Calculated properties

NiAs-type magnesium selenide was studied in the study of doping limits (r2SCAN, against HSE06's band edges), where its p-type doping limit above the valence-band top equals -0.18 eV, its n-type doping limit below the conduction-band bottom equals 0.43 eV and its higher doping limit equals 0.43 eV.

orthorhombic Cs2SnF4 (Pnma, No. 62) was studied in HSE, where its theoretical least direct gap equals 3.27 eV.

Fe3Al2B2 (Cmmm) was studied in r²SCAN, where its bulk modulus equals 173 GPa.

The (11-20) surface of Sc2VTe3 (P63/mcm) (slab: large) was studied in RPBE, where its adsorption energy of H by RPBE equals -0.74 eV.